At the HSE06 level, the Li_{Mg}–Al_{Mg} center in rocksalt magnesia shows a net spin moment (charge +1) of 1 μB and a net spin moment (charge 0) of 0 μB. At the HSE06 level, the Va_{P}–Si_{Ga} center in 3C-gallium(III) phosphide (remark: Si_Ga–v_P can rearrange into a lower defect) shows a metastable transition level above valence band (+2/+1) of 0.92 eV, a metastable transition level below conduction band (+2/+1) of 1.32 eV, a metastable transition level above valence band (+1/0) of 0.75 eV and a metastable transition level below conduction band (+1/0) of 1.49 eV. At the r2SCAN level, a (100)-oriented Sc4CN surface in No. 10 (outermost layer 2 Sc, subsurface CN) shows an outer atoms move out from slab middle (Sc) of -0.04 Å. At the r2SCAN on a learned potential's paths level, zinc vacancy (Va_{Zn}) diffusion in RuZnO4 in No. 13 (ion charge: 2, path: the easiest) shows a migration barrier of 1.26 eV. At the r2SCAN+rVV10 level, a random substitutional alloy of Mo0.75Zr0.25S2 in No. 160 shows a volume of 18.9 Å³ per atom. According to PBE0, Al on Y's site next to a vacancy of O in cubic Y2O3 in Ia-3 has a binding energy (positive if they attract) (Al_Y(0) + v_O(+2) → Al_Y–v_O(+2)) of 1.18 eV, a binding energy (positive if they attract) (Al_Y(0) + v_O(+1) → Al_Y–v_O(+1)) of 0.67 eV, a binding energy (positive if they attract) (Al_Y(0) + v_O(0) → Al_Y–v_O(0)) of 0.41 eV, a binding energy (positive if they attract) (Al_Y(-1) + v_O(0) → Al_Y–v_O(-1)) of 0.57 eV and a binding energy (positive if they attract) (Al_Y(-1) + v_O(-1) → Al_Y–v_O(-2)) of 0.64 eV. According to r2SCAN, a (114)-oriented In3CuP2S2 surface in No. 115 (outermost layer In3CuP2S2, subsurface In3CuP2S2, from the bulk band edges) has an electron affinity of 4.60 eV. According to r2SCAN, a (0001)-oriented Zr3O surface in No. 167 (outermost layer a half layer of O, subsurface 3 Zr) has a work function of 4.12 eV. At the r2SCAN level, a (0001)-oriented Au2MgScSi2 surface in No. 187 (outermost layer a half layer of Mg, subsurface Au) shows an outer atoms move out from slab middle (Mg) of -0.38 Å. According to r2SCAN, the (011) surface of WMo2Al in Ama2 (ending in half a plane of Mo over WMoAl) has a work function of 4.32 eV. At the r2SCAN+rVV10 with HSE06 band edges level, a Va_{Zn} center in ZnMgTeSe in No. 160 (in the growth regime where the defect forms most readily) (remark: further charges may be stable) shows a formation energy with Fermi level at valence band top (charge -1) of 2.35 eV and a formation energy with Fermi level at valence band top (charge -2) of 3.48 eV. At the r2SCAN level, the (001) surface of Mg5AgIn4 in P4/mmm (ending in half a plane of Mg over In, Mg, In, Mg and Ag) shows a work function of 3.36 eV. According to HSE06, a Zn_{Al} center in spinel zinc thioaluminate (remark: further charges may be stable) has a transition level above valence band (0/-1) of 0.55 eV and a transition level below conduction band (0/-1) of 2.88 eV. According to HSE06, O vacancy in CdZn4O5 in I-4m2 (site 4f at 0 0.5 0.06) (remark: further charges may be stable) has a transition level above valence band (+2/0) of 0.97 eV and a transition level below conduction band (+2/0) of 0.92 eV. At the r2SCAN level, a (10-10)-oriented In2Au3 surface in No. 164 (outermost layer Au, subsurface AuIn and, on the other side, outermost layer AuIn, subsurface AuIn) shows a mean surface energy of 0.78 J/m² and a mean tensile surface stress averaged over directions of 0.9 N/m. At the r2SCAN+rVV10 level, a (101)-oriented Bi2Mg2Ba surface in No. 139 (outermost layer Bi, subsurface Mg) shows a surface energy of 0.65 J/m².